Calculated properties

When Ba2PbO3 in Cm is calculated with r2SCAN+rVV10, the theoretical density is 7.30 g/cm³ and the E_coh per atom is 5.00 eV per atom.
We ran the Bethe-Salpeter equation (on r2SCAN's bands) on RbBaTeCl in R3m and found that its lowest singlet exciton binding energy from the Bethe–Salpeter equation is 0.469 eV, its energy offset ΔE of the lowest optically bright exciton from the lowest singlet state is 2 meV, its total oscillator strength density of the lowest-lying bright exciton is 0.11 per nm³, its oscillator strength of the first bright exciton along its strongest polarization direction is 0.2 per nm³ and its energy of the lowest singlet exciton relative to the lowest triplet is 40.2 meV.
When ZnBe₃Se₄ in P-43m is calculated with r2SCAN, the formation energy from the elements is -0.89 eV per atom.
We ran r2SCAN on PbSbO₂Cl in Cmcm and found that its magnetization M is 0.00 μB/atom.
We ran r2SCAN+rVV10 on RbKI₂O₄F₄ in P2₁ and found that its magnetization M is 0.00 μB/atom.
When MoSi2-type TaNi₂ is calculated with r2SCAN+rVV10, the theoretical density is 12.92 g/cm³, the E_compound − E_competing phases is 8 meV per atom, the E_coh per atom is 6.37 eV per atom and the N(E_F) is 0.39 per eV per atom.
We ran r2SCAN on SrCu₂Au₃ in P6/mmm (element: Cu) and found that its mean screening shift of the Cu 2p3/2 core level is 0.21 eV.
When V3BeN in Cmcm is calculated with r2SCAN, the electron-phonon resistivity at 300 K is 49.1 μΩ-cm.
We ran r2SCAN on TaMoSe₄ in P-6m2 and found that its theoretical density is 7.25 g/cm³, its E_compound − E_competing phases is 13 meV per atom, its E_coh per atom is 4.78 eV per atom and its N(E_F) is 0.23 per eV per atom.
We ran r2SCAN, from the optical spectrum on CaNiZn₂ in Cmcm and found that its plasma frequency of the Drude term is 4.84 eV.
We ran r2SCAN+rVV10 on K₅Ti₃O₆F₅ in P2₁ and found that its V/N is 13.9 Å³ per atom.
When AcSbTe₃S in P4/nmm (wavelength: 850, thickness: 10) is calculated with r2SCAN+rVV10, the chroma C* is 6, the solar absorption efficiency of a flat surface is 30 %, the luminous transmittance in daylight (10 nm film) is 60 %, the hyperbolic window width ΔE is 2.80 eV and the absolute reflectance anisotropy between polarizations at 850 nm is 66 points.
We ran HSE06 on PtGeS in P2₁3 and found that its calculated E_g is 1.53 eV.
When Na₇InS₃ in P-3m1 is calculated with r2SCAN+rVV10, the transparency bandwidth above the lowest plasmon energy is 0.07 eV, the hyperbolic window width ΔE is 0.72 eV, the chroma C* is 25, the L* is 52, the CIE a* is 17 and the b* component in CIE L*a*b* color space is 18.
When TaVO₅ in Cmcm is calculated with r2SCAN (remark: without LO-TO splitting), the highest phonon wavenumber at q = 0 (without LO–TO splitting) is 1063 cm⁻¹.
When Tl₃Te₄Br in P4/mmm is calculated with r2SCAN+rVV10, the theoretical density is 7.19 g/cm³, the E_compound − E_competing phases is 43 meV per atom, the E_coh per atom is 2.66 eV per atom and the N(E_F) is 0.23 per eV per atom.
When HgSb₂S₄ in C2/m is calculated with r2SCAN+rVV10, the magnetization M is 0.00 μB/atom.
When LaIrP in I4₁md is calculated with r2SCAN, the V/N is 20.7 Å³ per atom.
We ran r2SCAN+rVV10 on Li₂GeBr₄ in Pnma and found that its calculated E_g is 2.52 eV.
When Li₈Ca₃MgF₁₆ in I4/mmm is calculated with r2SCAN, the magnetization M is 0.00 μB/atom.
When Zr₃CdC in Pm-3m is calculated with r2SCAN, the theoretical density is 6.95 g/cm³, the E_compound − E_competing phases is 4 meV per atom, the E_coh per atom is 5.67 eV per atom and the N(E_F) is 0.50 per eV per atom.
When Zr₆TcSb₂ in P-62m is calculated with PBEsol, the V/N is 21.1 Å³ per atom.
When Cu₂FeGaTe₄ in P-4m2 is calculated with r2SCAN+rVV10, the energy of the lowest non-ferromagnetic order relative to the ferromagnetic state is -321 meV per magnetic atom.
When Ba₄MgAg₂Pb in I4/mmm is calculated with r2SCAN, the theoretical density is 5.52 g/cm³, the E_compound − E_competing phases is 117 meV per atom, the E_coh per atom is 2.61 eV per atom and the N(E_F) is 0.75 per eV per atom.
When NbAs2S2 in P-3m1 is calculated with r2SCAN+D3, the magnetization M is 0.00 μB/atom.
We ran optB86b-vdW on Ba4Sb5I2 in I4/mmm and found that its formation energy from the elements is -1.09 eV per atom.
We ran r2SCAN on Cs₃Sn₂Br₉ in P3m1 and found that its calculated E_g is 1.11 eV.
We ran HSE06 on Tl₃BiF₆ in R3 and found that its calculated E_g is 4.60 eV.
When CaPdSb in Pnma is calculated with r2SCAN, the solar absorption efficiency of a flat surface is 55 %, the LSPR quality factor −ε′/ε″ (λ = 350 nm) is 0.00, the R(350 nm) is 38 %, the luminous transmittance in daylight (10 nm film) is 45 %, the absolute reflectance anisotropy between polarizations at 350 nm is 10 points and the ratio of the second-largest to the largest principal plasma energy is 0.76.
When Tl₂BrCl in R-3m is calculated with r2SCAN+rVV10, the pressure coefficient of the mean refractive index is 52.62 10⁻³ per GPa, the max. stress optical coefficient (SOC) is 245.14 per TPa, the maximum acousto-optical figure of merit n⁶p²/(ρv³) for longitudinal sound waves is 229.28 10⁻¹⁵ s³/kg and the largest Brillouin scattering figure of merit n⁷p²/ρv is 2281 10⁻⁹ m² s/kg.
When ScIr₂Al in Fm-3m is calculated with PBEsol, the theoretical density is 12.89 g/cm³ and the N(E_F) is 0.06 per eV per atom.
When RbAu₃Zn₄ in P4/mmm is calculated with r2SCAN, the formation energy from the elements is -0.19 eV per atom.